r2SCAN meta-GGA gives the copper zinc fluoride CuZnF₆ [R-3] an intensity reflection coefficient at 450 nm of 34 %, an intensity reflection coefficient at 550 nm of 35 %, an intensity reflection coefficient at 633 nm of 37 % and an intensity reflection coefficient at 650 nm of 36 %.
r2SCAN meta-GGA gives the strontium gallium silicide Sr₂Ga₇Si [P-4m2] an intensity reflection coefficient at 450 nm of 61 %, an intensity reflection coefficient at 550 nm of 58 %, an intensity reflection coefficient at 633 nm of 59 % and an intensity reflection coefficient at 650 nm of 59 %.
r2SCAN meta-GGA predicts that ScZrSnC [P-3m1] has an intensity reflection coefficient at 450 nm of 44 %, an intensity reflection coefficient at 550 nm of 53 %, an intensity reflection coefficient at 633 nm of 53 % and an intensity reflection coefficient at 650 nm of 53 %.
r²SCAN+rVV10 gives Pt₃Y₈PTe₄ [R-3m] an intensity reflection coefficient at 450 nm of 37 %, an intensity reflection coefficient at 550 nm of 27 %, an intensity reflection coefficient at 633 nm of 20 % and an intensity reflection coefficient at 650 nm of 19 %.
r2SCAN meta-GGA predicts that Sc3Zr2Al [Cmmm] has an intensity reflection coefficient at 450 nm of 52 %, an intensity reflection coefficient at 550 nm of 56 %, an intensity reflection coefficient at 633 nm of 62 % and an intensity reflection coefficient at 650 nm of 62 %.
r2SCAN meta-GGA gives intermetallic Ti₄MnIr₅ [P4/mmm] an intensity reflection coefficient at 450 nm of 53 %, an intensity reflection coefficient at 550 nm of 52 %, an intensity reflection coefficient at 633 nm of 50 % and an intensity reflection coefficient at 650 nm of 50 %.
r2SCAN meta-GGA predicts that intermetallic Ta₃Ru₂ [P4/mmm] has an intensity reflection coefficient at 450 nm of 53 %, an intensity reflection coefficient at 550 nm of 51 %, an intensity reflection coefficient at 633 nm of 52 % and an intensity reflection coefficient at 650 nm of 53 %.
r2SCAN meta-GGA gives intermetallic Ag₆GaAl [P4/mmm] an intensity reflection coefficient at 450 nm of 71 %, an intensity reflection coefficient at 550 nm of 83 %, an intensity reflection coefficient at 633 nm of 85 % and an intensity reflection coefficient at 650 nm of 86 %.
r2SCAN meta-GGA gives SrAu2InGa [I-4m2] an intensity reflection coefficient at 450 nm of 60 %, an intensity reflection coefficient at 550 nm of 71 %, an intensity reflection coefficient at 633 nm of 71 % and an intensity reflection coefficient at 650 nm of 70 %.
r2SCAN meta-GGA gives intermetallic Ba₂SrPd₂ [P4/mbm] an intensity reflection coefficient at 450 nm of 43 %, an intensity reflection coefficient at 550 nm of 50 %, an intensity reflection coefficient at 633 nm of 45 % and an intensity reflection coefficient at 650 nm of 45 %.
r²SCAN+rVV10 gives the lanthanum zinc nitride La₆ZnN₂ [I4/mmm] an intensity reflection coefficient at 450 nm of 49 %, an intensity reflection coefficient at 550 nm of 60 %, an intensity reflection coefficient at 633 nm of 67 % and an intensity reflection coefficient at 650 nm of 68 %.
r2SCAN meta-GGA gives Ba2Mg2SnSi [P4mm] an intensity reflection coefficient at 450 nm of 46 %, an intensity reflection coefficient at 550 nm of 49 %, an intensity reflection coefficient at 633 nm of 52 % and an intensity reflection coefficient at 650 nm of 51 %.
r2SCAN meta-GGA predicts that SrScGa2 [P4/mmm] has an intensity reflection coefficient at 450 nm of 55 %, an intensity reflection coefficient at 550 nm of 57 %, an intensity reflection coefficient at 633 nm of 59 % and an intensity reflection coefficient at 650 nm of 58 %.
r2SCAN meta-GGA gives intermetallic Sc₃Rh [Immm] an intensity reflection coefficient at 450 nm of 41 %, an intensity reflection coefficient at 550 nm of 48 %, an intensity reflection coefficient at 633 nm of 53 % and an intensity reflection coefficient at 650 nm of 54 %.
r2SCAN meta-GGA predicts that Co₂ScBC [Cmcm] has an intensity reflection coefficient at 450 nm of 50 %, an intensity reflection coefficient at 550 nm of 54 %, an intensity reflection coefficient at 633 nm of 54 % and an intensity reflection coefficient at 650 nm of 54 %.
r2SCAN meta-GGA predicts that EuCdO₂H₂Cl₂ [P3m1] has an intensity reflection coefficient at 450 nm of 7 %, an intensity reflection coefficient at 550 nm of 12 %, an intensity reflection coefficient at 633 nm of 11 % and an intensity reflection coefficient at 650 nm of 10 %.